[r2SCAN+rVV10] Pca2_1 HfO₂ (101) slab in vacuum (8 cation layers), polar axis c, with 1 × (3 O replaced by 2 N) on each face per 36 Å² cell, faces named by its polarization as cut (remark: not checked against measurements; the film left that phase as it relaxed, and what it became depends on the search): excess normal force per unit width per face along the 5.01 Å cell edge (positive in tension) = -3.51 N/m, surface excess stress per side of the slab, at right angles to the 5.01 Å cell axis (negative if compressive) = 7.13 N/m, absolute in-plane excess shear stress per surface parallel to the 5.01 Å cell edge = 0.02 N/m